Simulation summary

formula; space group; functional; atomic volume [Å^3/atom]
IrB₂; C2/m, monoclinic; r2SCAN+rVV10; 9.4